DFT results

Ba2AuN (Cmcm) was studied in MS-B86bl, where its formation energy equals -0.5 eV per atom.
PdCoSn₆ (R-3, no. 148) was studied in r²SCAN+rVV10 (remark: doubtful: it includes the strain energy of another functional's geometry), where its formation energy equals 0.0 eV per atom.